ωB97M-V//ωB97X-D3(BJ) run on gaseous CuCl(NH3), name: amminechlorocopper finished: copper 4s content of the orbital containing the added electron in the relaxed negative ion = 17 %, hydrogen 1s content of the orbital containing the added electron in the relaxed negative ion = 13 %, nitrogen 2s content of the orbital containing the added electron in the relaxed negative ion = 8 %, excess-electron orbital weight outside the occupied free-atom shells (relaxed anion) = 57 %, RMS radius of the excess-electron orbital in the relaxed anion = 3.6 Å
B3LYP-D4/C-PCM with no outer waters run on aqueous [B(HO2)(OH)2], trigonal planar, singlet, ligand bound by 1 O, protonated at O; ligand, in any protonation state: peroxide finished: distance between boron and the coordinating oxygen of the ligand = 1.398 Å, length of the shortest B–OH bond = 1.357 Å, largest B–O(hydroxido) bond distance = 1.362 Å
r²SCAN+rVV10 run on Pca2₁ ZrO₂ with 6.25% Y on cation sites, compensated by vacancies on 1.56% of O sites, one Zr₃₀Y₂O₆₃ quasi-random supercell as a single-domain (111) film, equibiaxial strain of -2%, Voigt axes set with 1 on the long axis and 3 on the polarization vector counted from the fluorite structure (remark: not checked against measurements) finished: elastic constant C11 = 397 GPa, elastic constant C22 = 386 GPa, elastic constant C33 = 374 GPa, elastic constant C23 = 132 GPa, elastic constant C13 = 137 GPa, elastic constant C12 = 174 GPa
ωB97X-D3(BJ) run on gaseous YCp2, name: bis(cyclopentadienyl)yttrium finished: energy of zero-point vibrations = 4.590 eV